Simulation summary

According to DFT (r2SCAN), Ta₃Ni₂Si (Fd-3m) has a shear modulus of 76 GPa and a Young's modulus of 204 GPa.
According to DFT (r2SCAN), NaNbO(P₂O₇) (P2₁/c) has a shear modulus of 19 GPa and a Young's modulus of 51 GPa.
According to DFT (r2SCAN), Sc₃Mg₂Tc (P-3m1) has a shear modulus of 27 GPa and a Young's modulus of 74 GPa.
At the DFT (r2SCAN) level, Hf₃Sb (I-4) shows a shear modulus of 56 GPa and a Young's modulus of 147 GPa.
At the DFT (r2SCAN) level, TlV3O9 (C2/c) shows a shear modulus of 15 GPa and a Young's modulus of 37 GPa.
At the DFT (PBEsol) level, Tb2GeSi (Amm2) shows a shear modulus of 65 GPa and a Young's modulus of 158 GPa.
At the r2SCAN+rVV10 level, AlAsO₃ (R-3) shows a shear modulus of 38 GPa and a Young's modulus of 92 GPa.
At the r2SCAN+U+rVV10 level, MgMnCl₄ (R-3m) shows a shear modulus of 13 GPa and a Young's modulus of 34 GPa.
According to DFT (r2SCAN), MnCoB₂ (Pmc2₁) has a shear modulus of 155 GPa and a Young's modulus of 387 GPa.
According to DFT (r2SCAN), CaCrTeO₆ (P-31c) has a shear modulus of 55 GPa and a Young's modulus of 142 GPa.
At the DFT (r2SCAN) level, wurtzite InP (P63mc) shows a shear modulus of 34 GPa and a Young's modulus of 87 GPa. In the lab, InP (F-43m) shows a Young's modulus of 86 GPa. In the lab, InP (zincblende, F-43m) shows a shear modulus of 36.5 GPa (isotropic polycrystal average).
According to DFT (PBEsol), TbCoGa₅ (P4/mmm) has a shear modulus of 63 GPa and a Young's modulus of 156 GPa.